Calculated properties

We ran r2SCAN on FeCuZn4 (No. 12) and found that its volume per atom is 13.0 Å3/atom. We ran r2SCAN on Nb4RuIr3 (No. 47) and found that its plasma frequency ω_p is 6.86 eV, its root mean square (RMS) electron velocity on the Fermi surface is 5.92 ×10⁵ m/s, its ρ_0λ product is 6.68 ×10⁻¹⁶ Ω m², its plasma frequency along the direction where it is lowest is 6.47 eV, its largest principal value of ω_p is 7.06 eV and its best-axis ρλ is 6.32 ×10⁻¹⁶ Ω m². When NaOsO3 (No. 146) is calculated with r2SCAN, the number of electrons in occupied 5d states per Os atom is 5.4, the normalized first moment of the occupied Os 5d projected density of states about the VBM is -5.35 eV, the number of electrons in occupied 2p states per O atom is 4.8 and the normalized first moment of the occupied O 2p projected density of states about the VBM is -3.68 eV. We ran r2SCAN+rVV10 on NpO2Cl (No. 11) and found that its in-plane electron effective mass is 2.7 m0, its DOS effective mass m_d* of the conduction band is 5.1 m0, its electron effective density of states (Nc) at 300 K is 2.9e+20 cm⁻³, its energy separation to the next conduction band of the same spin is 0.03 eV, its hole effective mass m_p* is 29 m0 and its in-plane hole mass is 27 m0. We ran r2SCAN+rVV10 on KNiPaTe3 (No. 11) and found that its avg. Bader charge (K) is 0.80 e, its avg. Bader charge (Ni) is -0.08 e, its avg. Bader charge (Pa) is 1.80 e and its avg. Bader charge (Te) is -0.84 e. We ran r2SCAN on Pd3AuGa4 (No. 146) and found that its optical reflectivity R at 450 nm is 58 %, its optical reflectivity R at 550 nm is 62 %, its optical reflectivity R at 633 nm is 61 % and its optical reflectivity R at 650 nm is 61 %. We ran HSE06 on Rb4CrNp3S8 (R-3m) and found that its calculated energy band gap is 0.58 eV. When K5NaH6 (No. 12) is calculated with r2SCAN, the volume per atom is 21.1 Å3/atom. We ran r2SCAN+rVV10 on AgSb4 (No. 14) and found that its free-carrier plasma energy without interband screening is 3.06 eV, its lowest principal unscreened plasma frequency is 2.80 eV, its ħω of the lowest plasmon is 14.99 eV, its solar absorptance of an opaque sample is 50 %, its T_vis of a 10 nm film is 20 % and its energy width ΔE of the hyperbolic window is 0.00 eV. We ran r2SCAN+rVV10 on LiBaAs2 (Pnma) and found that its volume per atom is 24.9 Å3/atom. We ran r2SCAN on Y2Ni3Ru (No. 166) and found that its number of electrons in occupied 4d states per Y atom is 2.3, its band center ε_4d − E_F of occupied Y states is -2.48 eV, its number of electrons in occupied 3d states per Ni atom is 8.8, its band center ε_3d − E_F of occupied Ni states is -1.92 eV, its number of electrons in occupied 4d states per Ru atom is 7.5 and its band center ε_4d − E_F of occupied Ru states is -2.21 eV. When C3H7N9O (No. 14) is calculated with r2SCAN+rVV10, the DOS effective mass m_d* of the conduction band is 8.9 m0, the electron effective density of states (Nc) at 300 K is 6.6e+20 cm⁻³, the spacing of the two lowest CBs is 0.00 eV, the hole effective mass m_p* is 8.6 m0, the density-of-states mass m_d* for holes is 12 m0 and the effective DOS N_v (T = 300 K) is 1.1e+21 cm⁻³. We ran r2SCAN+rVV10 on Na2MnNpTe4 (No. 10) and found that its density of states at the Fermi energy is 0.35 per eV per atom. When Ag4In5Ga (No. 12) is calculated with r2SCAN, the avg. Bader charge (Ag) is -0.29 e, the avg. Bader charge (In) is 0.19 e and the avg. Bader charge (Ga) is 0.19 e. When C10H8Br2CuN2 (No. 15) is calculated with r2SCAN+rVV10, the zz component of the N electric-field-gradient tensor in its principal axis system is -5.57 ×10²¹ V/m², the η_Q(N) is 0.04, the absolute value of the nuclear quadrupole coupling constant of nitrogen is 2.75 MHz, the highest nuclear quadrupole resonance frequency of nitrogen is 2.09 MHz, the zz component of the Cu electric-field-gradient tensor in its principal axis system is -9.22 ×10²¹ V/m² and the η_Q(Cu) is 0.01. We ran r2SCAN on ScZr11 (No. 191) and found that its enthalpy of formation is 0.04 eV atom⁻¹.